Y3Co7Pt2 in R-3m by r²SCAN => electronic DOS in a window of about ±0.4 eV centered on the Fermi energy 0.852 states/eV per atom, spin polarization near EF -56.08 %, maximum local spin moment 1.719 μB
IrGa₄Al in I4/mcm, -2.4% biaxial strain in the (001) plane by N12 => electronic DOS in a window of about ±0.4 eV centered on the Fermi energy 0.357 states/eV per atom, E_strain 13.35 meV/atom, direction-averaged in-plane stress σip (positive for tension) -5.613 GPa
FeIr₃ in Pm3̄m by LDA => electronic DOS in a window of about ±0.4 eV centered on the Fermi energy 1.114 states/eV per atom, maximum local spin moment 2.128 μB
Sr2NiO3F in P4/nmm by optB86b-vdW => electronic DOS in a window of about ±0.4 eV centered on the Fermi energy 0.303 states/eV per atom, spin polarization near EF 25.02 %, maximum local spin moment 0.641 μB